First-principles data

ZrN(100) slab, initially bare, with O surface coverage of 2.4 atoms per square nanometre, 0.84 nm² cell
functional: r2SCAN+rVV10
remark: a rebuilt layer, which a real surface needn't reach; from a provisional projection
mean O-Zr ICOHP (added O bonded to 2 Zr): -6.19 eV
mean O-Zr bond order ICOBI (added O bonded to 2 Zr): 0.93